DFT results

In2SSe (P-6m2) was studied in PET-MAD-S 1.6+D3(BJ) (machine-learned potential) (remark: without LO-TO splitting), where its highest zone-center phonon frequency equals 284 cm⁻¹.
Within PET-OMat-S (machine-learned potential), Mo3Ru5 (Pmm2) (remark: without LO-TO splitting) is found to have a highest zone-center phonon frequency of 223 cm⁻¹.
PbSeSnTe (R3m) was studied in WC, where its formation energy equals -0.5 eV per atom.
Within HSE06@PBE, wurtzite BeSe is found to have a calculated band gap of 4.2 eV. As measured, BeSe (adamantine, F-43m) has a band gap of 4.3 eV (300 K).
Within LDA, Te2Zr (P-3m1) (+1% (0001) biaxial strain) is found to have a volume of 29 Å³ per atom.
LuNi4Si4Y (C2/m) was studied in PBEsol, where its lattice constant a equals 10.18 Å, its lattice constant b equals 3.905 Å, its lattice constant c equals 7.810 Å, its density equals 7.077 g/cm³, its mean distance to the nearest neighbour equals 2.410 Å and its β of the conventional cell equals 112.5 °.
Within vdW-DF-cx, Bi4GeTe7 (P-3m1) is found to have a calculated smallest direct gap of 0.433 eV. In the lab, it shows a band gap of 0.22 eV (0 K).
Within HSE06@PBE, ilmenite LiNbO3 is found to have a calculated band gap of 5.9 eV. Measurements on LiNbO3 (R3c) find a band gap of 4.0 eV (approximate).